{"compound": "amorphous InGaZnO4 (a-InGaZnO4)", "system": "In atom (with a share of the trapped electrons; neighbours O at 2.18, 2.19, 2.21, 2.24 and 2.40 Å; nearest metal In at 2.81 Å; 5.38 Å from the defect) at interstitial H (charge -1; as a hydroxyl; nearest metals Zn at 2.2 Å, Zn at 2.3 Å, Ga at 2.4 Å, In at 2.7 Å and In at 3.0 Å)", "method": "LAK ΔSCF on r2SCAN geometries", "remark": "not checked against measurements; a learned potential made the glass; it may ionize in a larger cell; metals trap two of the electrons, and in HSE06 such forms are almost never as stable as charge +1; includes a lasting rearrangement of the glass; without the cell's charged background, about 0.2 eV higher per unit of positive charge", "In 3d core-level shift (CLS) from the mean In binding energy in the pristine film [eV]": -0.56}